Simulation summary

## rhombohedral zinc silicon nitride (ZnSiN2) (R3m, #160), ε_biax = +1.5% in the (0001) plane
PBE+D3(BJ) results
theoretical E_gap: 0.58 eV

## CaCN2 (R-3m), +4.5% uniaxial strain along [0001], other dimensions held
HSE06@PBE results
theoretical E_gap: 4.95 eV

## trigonal SrCd2Sb2 (P-3m1, #164), at the lattice parameters of SrZn2Sb2
GGA-PBE results
theoretical E_gap: 0.43 eV

## rock-salt rubidium bromide
GW (G₀W₀@PBE) results
theoretical E_gap: 6.95 eV
experiment: band gap = 7.7 eV (single crystal)